Simulation summary

Compound  Symmetry  System  Functional  Remark  log₁₀ ceq (dissolved Br atoms per host atom, T = 100 °C)  log₁₀ ceq (dissolved Br atoms per host atom, T = 400 °C)  log₁₀ ceq (dissolved Br atoms per host atom, T = 800 °C)
RhSi  Pnma  interstitial Br atom, Br takes a site of Si and pushes that atom out, under 1 bar of Br2, if no compound forms  PBEsol on rescaled r2SCAN geometries  not checked against measurements; the lowest interstitial has a host atom off its site, which may take a high barrier to reach; the small cell strains the interstitial, raising its energy  -81.5  -47.2  -31.2
Ti2N  P4_2/mnm  interstitial Br atom, under 1 bar each of HBr and H2, if no compound forms  r2SCAN+rVV10 on rescaled r2SCAN geometries  not checked against measurements  -62.4  -36.9  -25.0
Al  Fm-3m  bound vacancy–bromine pair, vacancies in equilibrium, under 1 bar each of HBr and H2, if no compound forms  RPBE on rescaled r2SCAN geometries  not checked against measurements  -39.7  -23.8  -16.4
TiSi  Pnma  interstitial Br atom, Br takes a site of Si and pushes that atom out, under 1 bar of Br2, if no compound forms  RPBE on rescaled r2SCAN geometries  not checked against measurements; the lowest interstitial has a host atom off its site, which may take a high barrier to reach; in the undisturbed crystal it would dissolve less, bind to vacancies more strongly and perhaps move faster; the small cell strains the interstitial, raising its energy  -92.7  -53.5  -35.3
IrSi  Pnma  interstitial Br atom, Br takes a site of Si and pushes that atom out, under 1 bar each of HBr and H2, if no compound forms  r2SCAN+rVV10 on rescaled r2SCAN geometries  not checked against measurements; the lowest interstitial has a host atom off its site, which may take a high barrier to reach; the small cell strains the interstitial, raising its energy  -89.9  -51.9  -34.2
Pt  Fm-3m  interstitial Br atom, under 1 bar of Br2, if no compound forms  PBEsol on rescaled r2SCAN geometries  not checked against measurements; run without spin, though r2SCAN would give the crystal moments; the small cell strains the interstitial, raising its energy  -98.4  -56.8  -37.4